## Ba₄SnGe₃O₁₂ (No. 1), +2% biaxial strain in the (001) plane
HSE results
volume: 17.9 Å³ per atom